Computed values

Formula & Symmetry & System & Functional & Energy relative to the unstrained structure [meV per atom] & Mean biaxial stress (tension positive) [GPa] \\
\hline
Pd7Al3 & C2/m & -1.6% biaxial strain in the (010) plane & MEAM (force field) & 4.757 & -3.605 \\
ZrSnSe$_{2}$S$_{2}$ & P$\bar{4}$ & (110) biaxial strain, ε = +2.4% & DFT-r2SCAN & 2.795 & 0.639 \\